First-principles data

Q: What does DFT-r2SCAN give for a F-on-N substitution (FN) in zinc-blende boron nitride (substitution level 1/16)?
A: The reflectance at 589 nm is 25.55 %, the optical extinction coefficient at a wavelength of 589 nm is 1.219, the index of refraction at 193 nm is 2.188 and the optical extinction coefficient at a wavelength of 193 nm is 0.065.

Task: estimate the DFT-PBEsol result for YNi4GaAl2 (R-3m) (remark: doubtful: the average over energy may be far from the value at the Fermi level itself, and can even change the other way).
Answer: average DOS within approximately ±0.4 eV of the Fermi level 0.510 states/eV per atom